DFT results

compound	system	functional	remark	In 3d core-level shift (CLS) from the mean In binding energy in the pristine film [eV]
non-crystalline InGaZnO₄ formed by cooling at 270 kelvin per picosecond	In atom (with a share of the trapped electrons; neighbours O at 2.26, 2.41, 2.52 and 2.54 Å; nearest metal In at 3.18 Å; 2.66 Å from the defect) at interstitial H (charge -1; as a hydroxyl; nearest metals Zn at 2.6 Å, In at 2.7 Å, In at 2.7 Å, In at 2.7 Å and In at 2.9 Å)	LAK ΔSCF on r2SCAN geometries	not checked against measurements; a learned potential made the glass; it may ionize in a larger cell; metals trap two of the electrons, and in HSE06 such forms are almost never as stable as charge +1; without the cell's charged background, about 0.2 eV higher per unit of positive charge	-0.80